DFT results

Calculations on O4 Pt1 S1 (space group No. 82) with DFT (r2SCAN) yield a mean atomic volume of 12.2 Å^3/atom. With DFT (PBEsol), we obtain for Ge1 Hf1 Si3 W1 (space group No. 99) a bulk modulus of 174 GPa. Calculations on Cu2 In2 Pd2 Ti1 Zr1 (space group No. 115) with SevenNet-0 (machine-learned potential) yield a minimum optical phonon frequency ω_min at the Γ point (imaginary modes negative) of -43.96 cm-1. Calculations on BiHBr2 (space group P63/mmc) with rVV10 yield a calculated min. direct gap of 0.842 eV. With HSE06+BSE, we obtain for antifluorite Rb₂O (space group No. 225) an E_b (lowest direct exciton) of 0.616 eV, an optical gap (lowest bright exciton) of 2.731 eV and a refractive index at λ = 589 nm from the Bethe–Salpeter equation of 2.160. Calculations on Lu2 Mo1 W1 (space group No. 99) with DFT-LDA yield a calculated VBM–CBM gap of 0.00 eV. Calculations on O1 P1 Y1 Zn1 (space group No. 166) (+4.5% shear, axes [11̄00] and [112̄0]) with hybrid DFT (HSE06) (remark: without LO-TO splitting) yield a highest optical phonon frequency at Γ of 477 cm-1. With PET-MAD-S 1.6 (machine-learned potential), we obtain for In5GaAs6 (space group P31m) a single-crystal elastic constant C44 of 23.21 GPa, a ν_VRH of 0.288, a theoretical Vickers hardness (H_v, empirical model) of 4.223 GPa, a longitudinal wave speed c_L in a polycrystal of 4.128 km s⁻¹, a transverse acoustic velocity v_T in polycrystalline form of 2.252 km s⁻¹ and an elastic-constant Debye temperature T_D of 247.9 K.